LiLuI4 (P2/c) by r2SCAN meta-GGA → average volume per atom 38.7 Å^3/atom
AuBi3Se2 (#164) by r²SCAN+D4 → formation energy per atom -0.20 eV/atom